According to HSE, a 2D sheet of Sn2PtSe6 (space group R-3, no. 148) (1L nanosheet) has an electron affinity χ of 4.46 eV.